Computed values

* AgAuIn₂Pd [P3m1]: r2SCAN-L computed band gap 0.00 eV
* Pd₉PtZn₂ [P4/mmm]: HISS density of states within about 0.4 eV of the Fermi level 0.675 states/eV per atom
* Ir₃Rh [C2/m], neutral Ir vacancy (site 3 of 3), 32-atom simulation cell: DFT-r2SCAN mean outward shift of the defect site's first shell of neighbours -0.019 Å, largest shift of a host atom 0.033 Å
* TaPt2S2Se4 [Cm], sheet, 2 layers: v2-sregTM density of states within about 0.2 eV of the Fermi level 0.446 states/eV per atom
* PtS₂SnTe₂ [Pm], As atom occupying a Te lattice site (next to 1 Pt and 2 Sn), 1 in every 8 substituted: r2SCAN+D3(BJ) lattice constant a 5.893 Å, lattice constant b 3.749 Å, lattice constant c 6.610 Å, mean distance from the doped site to its 3 nearest neighbours 2.631 Å, change in volume per atom -0.805 %
* Mn₃Ni₂ [P4/mmm]: r2SCAN+rVV10 density of states within about 0.2 eV of the Fermi level 0.484 states/eV per atom, spin polarisation near the Fermi level -34.93 %, largest spin moment on one atom 3.831 μB
* (100) FeSbSe surface [P2₁/c], 11.3 Å slab: DFT-r2SCAN ionization energy 4.77 eV
* In₂Ni₃ [P6₃/mmc]: MACE-MPA-0 (machine-learned potential) volume 15.6 Å³ per atom
* AsNbOY [P4/nmm], neutral Y on the Nb site, 32-atom simulation cell: r2SCAN+rVV10 density of states within about 0.4 eV of the Fermi level 0.393 states/eV per atom
* Ag₅Pt₅Sr₂ [Pmmm]: DFT (LDA) density of states within about 0.4 eV of the Fermi level 0.402 states/eV per atom
* BiCoCuIn [Pmc2₁]: PET-OMat-S (machine-learned potential) lowest optical phonon at the zone centre (negative if imaginary) 59.93 cm⁻¹
* Al₈C₃N₄ [R-3m], As atom occupying an Al lattice site (next to 1 N), 1 in every 24 substituted: DFT-r2SCAN density of states within about 0.4 eV of the Fermi level 0.124 states/eV per atom
* hR24-B₃W [R-3m]: optB88-vdW density of states within about 0.4 eV of the Fermi level 0.098 states/eV per atom
* Cl₆InLi₂Rb [R-3]: vdW-DF-C09 (remark: doubtful) hole mass (harmonic mean over directions) 1.753 m_e
* Mo4Se3Te5 [Cm]: rev-vdW-DF2 (remark: doubtful) electron effective mass 0.55 electron masses
* PtRh₂Ru₇ [P-6m2]: DFT-PBEsol bulk modulus 326 GPa